| compound | symmetry | system | theory | remark | result |
|---|---|---|---|---|---|
| Pd₂Si | P-62m, no. 189 | interstitial Li (Liᵢ) | RPBE on r2SCAN geometries | not checked against measurements | Li defect formation energy (reference: elemental bulk Li) -0.39 eV |
| Ru₂Al₃ | I4/mmm, no. 139 | Mo at the Al position (MoAl), lowest-energy inequivalent site | r2SCAN meta-GGA | not checked against measurements | dissolution energy of Mo with elemental bulk Mo and Al as reference states 1.19 eV |
| interstitial Ag in a-SiCN:H with 21 at.% H | - | defect charge 0, energetically preferred site of each cell, arithmetic mean over cells | PBEsol on r2SCAN geometries | not checked against measurements; the glass is a bond-switching model; charge or spin leaves the guest in some cells; the guest binds to a flaw of the glass in some cells; the glass settled further in some cells | solution energy with respect to elemental bulk Ag 1.51 eV; E_sol vs. isolated Ag atom -1.58 eV |
| ScAl | Pm-3m, no. 221 | Cr at the Al position (CrAl), chemical-potential range limited by precipitation of the pure elements or by vacancies forming spontaneously, without other compounds as competing phases | optB86b-vdW on r2SCAN geometries | not checked against measurements | solution energy of Cr under Sc-rich conditions, relative to bulk Cr 0.26 eV; solution energy of Cr under Al-rich conditions, relative to bulk Cr 1.21 eV |